Computed values

compound	symmetry	case	functional	result
Ba2CuO6W	I4/mmm	-	r2SCAN meta-GGA	cell length a 5.544 Å; unit cell dimension c 8.772 Å
cerium disulfide	P4/nmm	(100) surface plane, film thickness 16.0 Å	r2SCAN meta-GGA	E_vac − E_CBM 6.29 eV